Computed values

Within ωB97M-V//r2SCAN+rVV10, the etch step (*O)3Si(OH) + H2O(g) → (*O)2Si(OH)2 + *OH (H2O breaking the Si-O back bond) on amorphous SiO2 with 4.1 OH per nm² (at a site where one Si atom starts bonded to O at 1.60, O at 1.63, O at 1.64, O at 1.64 Å, 1.45 nm² cell) (remark: r2SCAN+rVV10 missed its lab check on barriers; a higher saddle may lie on the way; one patch of a glass that a learned potential made; one site of one small amorphous model; the surface is metastable, as it has a lower form) is found to have an activation barrier relative to the adsorbed state of 1.64 eV, an E$_{TS}$ − E$_{separated}$ reactants of 1.07 eV and an energy barrier for the back reaction of 1.95 eV. The etch step (*Si)SiF3 + HF(g) → *SiH + SiF4(g) (HF breaking the last Si-Si back bond; once the site has reacted with 2 HF) on Si$_{0.5}$Ge$_{0.5}$(100)-(2×1) slab with every dimer atom bonded to a single H (site with one Si initially bonded to three F (1.58, 1.59, 1.59 Å) and one Si (2.33 Å), cell area 1.22 nm²) was studied in HSE06-D3(BJ)//r2SCAN+rVV10 (remark: r2SCAN+rVV10 missed its lab check on barriers; one random arrangement of the alloy), where its activation barrier relative to the adsorbed state equals 1.67 eV, its E$_{TS}$ − E$_{separated}$ reactants equals 1.43 eV and its E$_{TS}$ − E$_{products}$(ads) equals 3.06 eV. The reaction Si-O + H2O → Si-OH + H-O of one molecule with one Si-O bond in amorphous Al2SiO5 (at one 1.61 Å bond picked for a low product, with the attacked Si bonded to 4 O, and the leaving O to 1 Si and 1 Al at an angle of 113° to the bond) was studied in PBE0-D3(BJ) on r2SCAN+rVV10 geometries (remark: barely checked against measurements; a learned potential made the glass; other bonds change too; probably about 0.2 eV too low, to judge by coupled cluster on molecules; the search is unsure in glasses with a metal; the highest of 2 saddles; includes the molecule's move from another atom, where it may react more easily; a higher saddle may lie on the way), where its barrier height from the molecule's lowest-energy configuration adjacent to the bond equals 2.03 eV. Within HSE06-D3(BJ)//r2SCAN+rVV10, the etch step (*N)2(*NH)HfF + HF(g) + H2O(g) → (*N)2HfF2···*NH2 + H2O(g) (HF adding across the Hf-N back bond (to *NH), with H2O as the proton's relay; Hf in place of the reacting Si atom; the site also has a dative bond to *NH) on (0001) surface of β-Si$_3$N$_4$ terminated by NH$_2$ (6.0 nm⁻²) and NH (6.0 nm⁻²) (1.50 nm² surface cell) (remark: r2SCAN+rVV10 missed its lab check on barriers) is found to have an activation barrier relative to the adsorbed reactants of 0.44 eV, an energy of the transition state with respect to the infinitely separated reactants of -0.72 eV, a transition-state energy relative to the adsorbed products of 1.17 eV and an overall energy barrier (largest increase from any state to a subsequent one, including desorption) of 0.44 eV. The reaction AlCl3(g) → AlCl2* + Cl* (dissociative adsorption; AlCl2 goes to the N rest atom and Cl to the Ga adatom) at an adatom and the nearest rest atom (bare Ga and bare N) on clean Ga-adatom GaN(000$\bar{1}$)-(2×2) surface (1.05 nm² surface cell) was studied in RPBE//r2SCAN+rVV10 (remark: r2SCAN+rVV10 missed its lab check on barriers), where its activation barrier relative to the adsorbed state equals 0.43 eV, its E$_{TS}$ − E(separated reactants) equals -2.54 eV and its activation energy for the back reaction equals 1.04 eV. The reaction C4H10N* → C4H9* + HN* at a full inhibitor layer of butylamine (bound by BuNH2 → C4H10N* + ½ H2; 5.9 per nm²) on clean Mo(110) (1.54 nm² supercell) was studied in r2SCAN+rVV10 (remark: this method missed its lab check on layers' densities and losses), where its activation energy (E$_{act}$) equals 1.37 eV. The reaction SiH2Cl2(g) → SiH2Cl* + Cl* (dissociative adsorption; the two halves go to facing atoms of two dimer rows) at whichever two nearby dimer atoms give the lowest path (bare Si and bare Si) on clean Si(001)-(2×1) under +3.0% biaxial strain (2.51 nm² surface cell) was studied in r2SCAN+rVV10 (remark: this method missed its lab check on barriers; a bare dimer is flat rather than buckled in some state; a barrierless path may exist; on this stretched face a flat dimer may be lower; the surface has already gained unpaired spins), where its activation barrier relative to the adsorbed state equals 0.02 eV and its overall activation energy, largest rise from any state to a later one equals 0.02 eV. Within optB88-vdW//r2SCAN+rVV10, the reaction O-H* + Ru(PhEt)(Et-chd) → O-Ru(Et-chd)(PhEt·H)* (Ru(PhEt)(Et-chd) = (1-ethyl-1,4-cyclohexadiene)(ethylbenzene)ruthenium) on amorphous Ta$_2$O$_5$ surface with an OH density of 4.7 nm⁻² (1.27 nm² supercell) (remark: r2SCAN+rVV10 missed its lab check on barriers; a lower path may exist; one patch of a glass that a learned potential made; the slab has a lower form) is found to have an activation energy from the adsorbed state of 1.05 eV and an energy of the transition state with respect to the separated reactants of -0.61 eV.